First-principles data

A surface Hf atom (bonded to 6 O, and to N of the adsorbate; 1.5 Å below the adsorbate-free surface's top heavy atom) beside intact adsorbed SiMe2(NMe2)2 on hydroxyl-covered monoclinic HfO2(-111) with OH densities of 2.3 nm⁻² (terminal) and 2.3 nm⁻² (bridging) (adsorbed at a surface density of 0.76 × 10¹⁴ per cm²) was studied in HSE06 ΔSCF on r2SCAN+rVV10 geometries (remark: its lab check passed, but had no case like this; its calibration, in a metal, may not carry over; less sure for a transition metal in a compound), where its core-level Hf 4f7/2 binding energy (from the vacuum level of the adsorbate-free surface, calibrated to one measured line) equals 21.58 eV.